Computed values

compound  system  functional  remark  result
(0001) graphite surface  one impact of a neutral 5 eV Ar atom, incident angle 60° (0° = normal), undeflected path 1.80 Å from one C and 0.95 Å from a second, both in the top layer, sample at 0 K, depths referenced to the topmost host atom, negative outward  r²SCAN molecular dynamics  the total energy wasn't well conserved; one trajectory, not a mean  E_kin of the slab at 72.8 fs 0.42 eV; E_kin of the slab at 88.4 fs 0.58 eV; E_kin of the slab at 104 fs 0.53 eV; E_kin of the slab at 119.6 fs 0.57 eV; E_kin of the slab at 150.7 fs 0.54 eV; E_kin of the slab at 166.3 fs 0.59 eV
bare (100) face of Si with tilted dimers in p(2×2) periodicity  one impact of a neutral 75 eV Ar atom, perpendicular incidence, nominal impact point 0.1 Å from the topmost Si, incidence axis 0.10 Å from Si in the top layer and 1.82 Å from Si 1.4 Å below that layer, Ts = 0 K, depth zero at the host's topmost atom and increasing into the bulk  r²SCAN molecular dynamics  one trajectory, not a mean  E_kin of the slab at 375 fs 7.47 eV; E_kin of the slab at 417 fs 7.76 eV
clean Pt(111) surface  one impact of a neutral 14.3 eV Xe atom, incident angle 45° (0° = normal), undeflected path 0.44 Å from one Pt and 1.89 Å from a second, both in the top layer, sample at 0 K, depths referenced to the topmost host atom, negative outward  r²SCAN molecular dynamics  one trajectory, not a mean  E_kin of the slab at 1.3 fs 0.00 eV; E_kin of the slab at 16.5 fs 0.00 eV; E_kin of the slab at 30.6 fs 0.00 eV; E_kin of the slab at 44.8 fs 0.00 eV; E_kin of the slab at 59.1 fs 0.01 eV; E_kin of the slab at 74 fs 0.16 eV
bare monoclinic HfO2(-111)  one impact of a neutral 50 eV Ar atom, incident along the normal, on a line that passes 0.83 Å from O 1.0 Å below the top and 1.46 Å from Hf 1.5 Å below the top, slab at 0 K, depths below the host's highest atom, negative above it  r²SCAN molecular dynamics  one trajectory, not a mean  E_kin of the slab at 0.8 fs 0.00 eV; E_kin of the slab at 5 fs 0.00 eV; E_kin of the slab at 9.2 fs 0.00 eV; E_kin of the slab at 13.4 fs 0.10 eV; E_kin of the slab at 17.9 fs 2.36 eV; E_kin of the slab at 23.4 fs 12.23 eV
clean W(100) surface  one impact of a neutral 25 eV He atom, incident along the normal, on a line that passes 0.19 Å from W 1.5 Å below the top and 0.21 Å from W 4.7 Å below the top, slab at 0 K, depths below the host's highest atom, negative above it  r²SCAN molecular dynamics  one trajectory, not a mean  E_kin of the slab at 11.1 fs 0.38 eV; E_kin of the slab at 13.7 fs 1.66 eV; E_kin of the slab at 17.8 fs 1.76 eV; E_kin of the slab at 19.8 fs 1.72 eV; E_kin of the slab at 21.8 fs 1.67 eV; E_kin of the slab at 25.6 fs 1.53 eV